Calculated properties

| crystal | symmetry | case | functional | result |
|---|---|---|---|---|
| Ni2AgGe | No. 225 | on the lattice of Ni2ZnGe | DFT (r2SCAN) | average DOS within approximately ±0.2 eV of the Fermi level 0.478 states/eV per atom; ⟨vF⟩ 6.751 10⁵ m/s; Voigt–Reuss–Hill shear modulus 31.85 GPa; E_VRH 91.76 GPa; elastic stiffness coefficient c11 273.4 GPa; elastic stiffness coefficient c12 249.0 GPa |
| Zn4S2SeTe | R3m | - | Stillinger-Weber (force field) | elastic stiffness coefficient c44 28.60 GPa |